{"formula": "one Ta adatom on the Au(111) surface biaxially compressed by 1.5%", "xc": "r2SCAN+rVV10", "d_min(adatom–Au) at the saddle point of the lowest-energy hopping path [Å]": 2.49, "height h at the TS of the most favorable hop, above the top atom of the clean surface [Å]": 1.68, "Bader charge at the saddle point of the lowest-barrier hop [e]": 1.27, "absolute value of the Hirshfeld-projected spin moment on the adatom, easiest-hop TS [Bohr magnetons]": 1.10}